Simulation summary

Formula  Space group  Functional  Result
SiGe  P21, #4  r²SCAN  mean distance from Ge to its 4 nearest neighbours 2.444 Å; mean distance from Si to its 4 nearest neighbours 2.419 Å
Zn2Ge2PAs3  C2, #5  HSE06  mean distance from Ge to its 4 nearest neighbours 2.415 Å
SnSr3Li4GeN6  Cm, #8  HSE06  mean distance from Ge to its 4 nearest neighbours 1.908 Å; mean distance from Sn to its 4 nearest neighbours 2.078 Å
Sr2Ni2SiGe5  Amm2  r²SCAN  mean distance from Ge to its 4 nearest neighbours 2.564 Å